DFT results

r²SCAN gives Hf2Ti3N5 in C2/m (+2.25% uniaxial strain along [001]) an a-axis length of 10.25 angstrom, a b-axis lattice constant of 3.075 angstrom, a cell parameter along the c axis of 7.719 angstrom, a density ρ of 8.980 g/cm³, an average nearest-neighbor distance of 2.123 angstrom and a shortest bond length from Hf to its first coordination sphere of 2.142 angstrom. r²SCAN gives Ga3P2Sb in P3m1, trigonal an a-axis length of 4.013 angstrom, a cell parameter along the c axis of 9.871 angstrom, a density ρ of 4.740 g/cm³, an average nearest-neighbor distance of 2.401 angstrom, a shortest bond length from Ga to its first coordination sphere of 2.348 angstrom and a distance from gallium to the furthest atom in its first coordination sphere of 2.643 angstrom. PBE predicts that RbKLa2Te4 in C2/m, monoclinic has an a-axis length of 16.99 angstrom, a b-axis lattice constant of 4.736 angstrom, a cell parameter along the c axis of 8.201 angstrom, a density ρ of 4.653 g/cm³, an average nearest-neighbor distance of 3.349 angstrom and an angle between the a and c axes of the conventional cell of 99.21 deg. PBEsol gives Pb2ZrSnO6 in Amm2, orthorhombic an a-axis length of 8.170 angstrom, a b-axis lattice constant of 5.838 angstrom, a cell parameter along the c axis of 5.922 angstrom, a density ρ of 8.469 g/cm³ and an average nearest-neighbor distance of 2.101 angstrom. r²SCAN+rVV10 predicts that B2NP in P-6m2, hexagonal has an a-axis length of 2.909 angstrom, a cell parameter along the c axis of 7.192 angstrom, a density ρ of 2.099 g/cm³ and an average nearest-neighbor distance of 1.679 angstrom. Measurements on unstrained GeO2 (amorphous, vitreous) find a density of 3.637 g/cm³ (298 K). PBE predicts that germania in Cc, monoclinic (under biaxial strain of -1.5% in the (001) plane) has an a-axis length of 5.120 angstrom, a b-axis lattice constant of 8.897 angstrom, a cell parameter along the c axis of 8.700 angstrom, a density ρ of 3.508 g/cm³, an average nearest-neighbor distance of 1.759 angstrom and a shortest bond length from Ge to its first coordination sphere of 1.754 angstrom. PBEsol gives CaMgMn2Bi4 in Pmm2, orthorhombic (at 4 GPa) an a-axis length of 4.368 angstrom, a b-axis lattice constant of 4.375 angstrom, a cell parameter along the c axis of 9.625 angstrom, a density ρ of 9.120 g/cm³, an average nearest-neighbor distance of 2.921 angstrom and a shortest bond length from Mg to its first coordination sphere of 3.060 angstrom. PBEsol predicts that Cd4SSeTe2 in P3m1, trigonal (uniaxial strain ε = -2% along [0001]) has an a-axis length of 4.432 angstrom, a cell parameter along the c axis of 14.11 angstrom, a density ρ of 5.646 g/cm³, an average nearest-neighbor distance of 2.653 angstrom, a shortest bond length from Cd to its first coordination sphere of 2.515 angstrom and a distance from cadmium to the furthest atom in its first coordination sphere of 2.801 angstrom.